DFT results

When the LuSi/Si(001) interface, with segregated W is calculated with r2SCAN, the interface energy is 1.16 J/m2.

We ran r2SCAN on the TaSi2/GaSb(110) interface and found that its interface energy is 1.61 J/m2.

We ran r2SCAN on the V3Ir/GaN(000-1) interface and found that its interface energy is 1.25 J/m2.

When the Ta/InAs(110) interface is calculated with r2SCAN, the interface energy is 0.06 J/m2.

We ran r2SCAN on the WIr3/4H-SiC(000-1) interface and found that its interface energy is 0.89 J/m2.

When the Y3Si5/Si(001) interface, with segregated Hf is calculated with r2SCAN, the interface energy is 0.72 J/m2.

When the Hf3Si2/Si(001) interface, with segregated In is calculated with r2SCAN, the interface energy is 1.17 J/m2.

When Sc on AlP(001) is calculated with r2SCAN, the interface energy is -1.68 J/m2.